Simulation summary

| compound | space group | method | remark | HfSnS4–HfSnTe4 mixing energy (C2/m endmembers as reference) [meV atom⁻¹] |
|---|---|---|---|---|
| Sn2Hf2Te5S3 | P1 | r2SCAN+D3(BJ) | doubtful: the cell and its end members may not have kept one structure | 14.54 |